DFT results

Within DFT-PBEsol, Al₅GaN₆ (space group P31m) (-1.5% uniaxial strain along [0001]) is found to have a static dielectric constant of 9.